At the transition-state theory on rev-vdW-DF2//r2SCAN+rVV10 level, tetrakis(ethylmethylamido)hafnium adsorbed on a-HfO$_{2}$ (F coverage: 6.7 nm⁻²) (1.19 nm² supercell, gas pressure 10 Pa) (remark: not checked against measurements; crowded by its periodic images; one patch of a glass that a learned potential made; the slab has a lower form) shows a log10 of the equilibrium fractional coverage by the intact molecule at 250 °C, ignoring reactions of -0.2.